r²SCAN predicts that intermetallic NiPtZn [C2/m] has a ρλ along the worst axis of 12.9 ×10⁻¹⁶ Ω m² and a degree of transport spin polarisation of 58 %.
r²SCAN predicts that Sr2Rh4GaAs3 (strontium rhodium gallium arsenide) [P-4m2] has a ρλ along the worst axis of 29.8 ×10⁻¹⁶ Ω m².